transition-state theory with Eckart tunneling on ωB97M-V//ωB97X-D3(BJ) run on TiF4 + Si2H6 → Ti(SiH3)F3 + SiH3F (silylation, gas phase) (remark: not checked against measurements) finished: log10 of the reaction efficiency k/k_coll at 100 °C in the high-pressure limit = -26.4, log10 of the reaction efficiency k/k_coll at 200 °C in the high-pressure limit = -21.8, log10 of the reaction efficiency k/k_coll at 300 °C in the high-pressure limit = -18.8, log10 of the reaction efficiency k/k_coll at 400 °C in the high-pressure limit = -16.6
transition-state theory with Eckart tunneling on ωB97M-V//ωB97X-D3(BJ) run on gas-phase reaction Mo(cyclo[CH2CHCHCHCHCHCH])(CO)2 + cyclo[NHSiH2NHSiH2] → MoH(cyclo[CH2CHCHCHCHCHCH])(cyclo[NSiH2NHSiH2])(CO)2, second reactant: a molecular model of a silazane ring of two Si; surface modeled: silicon nitride (remark: not checked against measurements; a structure keeps a stray imaginary mode) finished: log10 of the reaction efficiency k/k_coll at 100 °C in the high-pressure limit = -6.9, log10 of the reaction efficiency k/k_coll at 200 °C in the high-pressure limit = -6.7, log10 of the reaction efficiency k/k_coll at 300 °C in the high-pressure limit = -6.6, log10 of the reaction efficiency k/k_coll at 400 °C in the high-pressure limit = -6.5
transition-state theory with Eckart tunneling on ωB97M-V//ωB97X-D3(BJ) run on formation of SiH2BrSiBr3 from SiBr4 and SiH2 via gas-phase insertion (remark: this method missed its lab check on rates; overstated, as the saddle lies below the reactants; may be far slower at low pressure) finished: log10 of the reaction efficiency k/k_coll at 100 °C in the high-pressure limit = -2.8, log10 of the reaction efficiency k/k_coll at 200 °C in the high-pressure limit = -3.1, log10 of the reaction efficiency k/k_coll at 300 °C in the high-pressure limit = -3.3, log10 of the reaction efficiency k/k_coll at 400 °C in the high-pressure limit = -3.4
transition-state theory with Eckart tunneling on ωB97M-V//ωB97X-D3(BJ) run on gas-phase reaction of Pt(CH2CHCH2)2 with Si2H6 giving the oxidative-addition product Pt(CH2CHCH2)2(SiH3)2 (remark: this method missed its lab check on rates; may be far slower at low pressure) finished: log10 of the reaction efficiency k/k_coll at 100 °C in the high-pressure limit = -11.5, log10 of the reaction efficiency k/k_coll at 200 °C in the high-pressure limit = -10.2, log10 of the reaction efficiency k/k_coll at 300 °C in the high-pressure limit = -9.4, log10 of the reaction efficiency k/k_coll at 400 °C in the high-pressure limit = -8.8
transition-state theory on r2SCAN+rVV10 run on W(110) (clean surface), reaction [C2H3O2]* + Mo(C6H6)2 → [C2H3O2]Mo(C6H6)* + C6H6 at a full inhibitor layer of acetic acid (bound by AcOH → C2H3O2* + ½ H2; 7.4 per nm²), less one molecule per cell,, 1.48 nm² supercell, gas pressure 10 Pa (remark: not checked against measurements; a lower path may exist; a structure isn't fully relaxed; from a constrained structure, not a true saddle; the top may be a constrained point on the way into the layer; the true top may be higher; with estimated vibrations) finished: log10 of the reaction probability at 250 °C = -28.2
transition-state theory on rev-vdW-DF2//r2SCAN+rVV10 run on a-SiO2 with a surface OH coverage of 4.1 per nm², reaction O-H* + AlMe2(OiPr) → O-AlMe2* + iPrOH (AlMe2(OiPr) = isopropoxodimethylaluminium), 1.45 nm² supercell, gas pressure 10 Pa (remark: this method missed its lab check on sticking probabilities; an upper limit; no saddle was found; one patch of a glass that a learned potential made; the slab has a lower form) finished: log10 of the reaction probability at 250 °C = 0.0
transition-state theory with Eckart tunneling on ωB97M-V//ωB97X-D3(BJ) run on gas-phase reaction of Pt(CH3)2(CO) with H2 giving the oxidative-addition product PtH2(CH3)2(CO) (remark: this method missed its lab check on rates; needs a change of spin, so may be far slower; may be far slower at low pressure; a path in another spin may be far faster; strong spin-orbit coupling is left out) finished: log10 of the per-collision reaction probability at 100 °C for the triplet pathway in the high-pressure limit = -29.7, log10 of the per-collision reaction probability at 200 °C for the triplet pathway in the high-pressure limit = -24.0, log10 of the per-collision reaction probability at 300 °C for the triplet pathway in the high-pressure limit = -20.2, log10 of the per-collision reaction probability at 400 °C for the triplet pathway in the high-pressure limit = -17.6
transition-state theory on rev-vdW-DF2//r2SCAN+rVV10 run on TiN(100) (clean surface), reaction Mo(PhEt)2 → Mo(PhEt)* + PhEt* (Mo(PhEt)2 = bis(ethylbenzene)molybdenum) at a full inhibitor layer of bis(dimethylamino)dimethylsilane (bound by SiMe2(NMe2)2 → SiC4H12N* + C2H6N*; 1.1 per nm²), less one molecule per cell,, 1.78 nm² supercell, gas pressure 10 Pa (remark: not checked against measurements; a structure isn't fully relaxed; from a constrained structure, not a true saddle; with estimated vibrations) finished: log10 of the reaction probability at 250 °C = -0.2
transition-state theory on optB88-vdW//r2SCAN+rVV10 run on hydroxylated m-ZrO2(-111) surface (4.5 bridging OH/nm²), reaction O-H* + Mo(NMe2)4 → O-Mo(NMe2)3* + HNMe2 (Mo(NMe2)4 = tetrakis(dimethylamido)molybdenum), 1.33 nm² supercell, gas pressure 10 Pa (remark: r2SCAN+rVV10 missed its lab check on sticking probabilities; a lower path may exist; its electronic state is in doubt) finished: log10 of the reaction probability at 250 °C = -2.4
transition-state theory with Eckart tunneling on ωB97M-V//ωB97X-D3(BJ) run on the gas-phase addition MoOF4 + H2O → Mo(OH)2F4 (remark: not checked against measurements; may be far slower at low pressure) finished: log10 of the reaction efficiency k/k_coll at 100 °C in the high-pressure limit = -19.1, log10 of the reaction efficiency k/k_coll at 200 °C in the high-pressure limit = -16.0, log10 of the reaction efficiency k/k_coll at 300 °C in the high-pressure limit = -13.9, log10 of the reaction efficiency k/k_coll at 400 °C in the high-pressure limit = -12.4
transition-state theory on r2SCAN+rVV10 run on Mo(110) (clean surface), reaction [C4H9S]* + MoCl5 → Cl* + [C4H9S]MoCl4* at a full inhibitor layer of butanethiol (bound by BuSH → C4H9S* + ½ H2; 5.9 per nm²), less one molecule per cell,, 1.54 nm² supercell, gas pressure 10 Pa (remark: not checked against measurements; from a constrained structure, not a true saddle; the top may be a constrained point on the way into the layer; with estimated vibrations) finished: log10 of the reaction probability at 400 °C = 0.0
transition-state theory on r2SCAN+rVV10 run on Cu(111) (clean surface), reaction C5H7O2* + H2O → Hacac + OH* at a full inhibitor layer of acetylacetone (enol) (bound by Hacac → C5H7O2* + ½ H2; 2.7 per nm²), 1.48 nm² supercell, gas pressure 10 Pa (remark: this method missed its lab check on layers' densities and losses; an upper limit; from a constrained structure, not a true saddle; with estimated vibrations) finished: log10 of the reaction probability at 250 °C = -4.5
transition-state theory with Eckart tunneling on ωB97M-V//ωB97X-D3(BJ) run on gas-phase reaction SiHCl3 + CH3OH → SiCl3OCH3 + H2 (remark: this method missed its lab check on rates) finished: log10 of the reaction efficiency k/k_coll at 100 °C in the high-pressure limit = -20.7, log10 of the reaction efficiency k/k_coll at 200 °C in the high-pressure limit = -17.6, log10 of the reaction efficiency k/k_coll at 300 °C in the high-pressure limit = -15.4, log10 of the reaction efficiency k/k_coll at 400 °C in the high-pressure limit = -13.9
transition-state theory with Eckart tunneling on ωB97M-V//ωB97X-D3(BJ) run on gas-phase ligand exchange between TiI4 and SiH(CH3)3 to form TiHI3 and SiI(CH3)3 (remark: not checked against measurements) finished: log10 of the reaction efficiency k/k_coll at 100 °C in the high-pressure limit = -17.6, log10 of the reaction efficiency k/k_coll at 200 °C in the high-pressure limit = -15.0, log10 of the reaction efficiency k/k_coll at 300 °C in the high-pressure limit = -13.3, log10 of the reaction efficiency k/k_coll at 400 °C in the high-pressure limit = -12.1
transition-state theory with Eckart tunneling on ωB97M-V//ωB97X-D3(BJ) run on SiH2I2 + SiH4 → SiH3SiHI2 + H2 (silylation, gas phase) (remark: not checked against measurements) finished: log10 of the reaction efficiency k/k_coll at 100 °C in the high-pressure limit = -41.6, log10 of the reaction efficiency k/k_coll at 200 °C in the high-pressure limit = -33.7, log10 of the reaction efficiency k/k_coll at 300 °C in the high-pressure limit = -28.5, log10 of the reaction efficiency k/k_coll at 400 °C in the high-pressure limit = -24.8
transition-state theory with Eckart tunneling on ωB97M-V//ωB97X-D3(BJ) run on the gas-phase insertion HfF4 + SiH2 → Hf(SiH2F)F3 (remark: this method missed its lab check on rates; in ωB97M-V at 300 °C it's limited by collisions, so only an upper bound; overstated, as the saddle lies below the reactants; may be far slower at low pressure) finished: log10 of the reaction efficiency k/k_coll at 100 °C in the high-pressure limit = 0.0, log10 of the reaction efficiency k/k_coll at 200 °C in the high-pressure limit = 0.0, log10 of the reaction efficiency k/k_coll at 300 °C in the high-pressure limit = 0.0, log10 of the reaction efficiency k/k_coll at 400 °C in the high-pressure limit = 0.0